First-principles data

Formula	Space group	Case	Method	Relaxation volume ΔV_rel of the 0 charge state [Å^3]	Biaxial strain coefficient of the formation energy, (001) plane, tensile strain positive, charge state q = 0 [meV/%]	Strain sensitivity of the defect formation energy under [110] uniaxial tensile stress, signed minimum over orientations (q = 0) [meV/%]	Rate of change of the formation energy with uniaxial-stress tensile strain along [110], q = 0, highest value over orientations [meV/%]
diamond cubic Si	Fd-3m, cubic	Ga-Cr pair (Ga_Si–Cr_i), energetically preferred configuration in each charge state	DD-r2SCAN	10.3	-80	-40	-35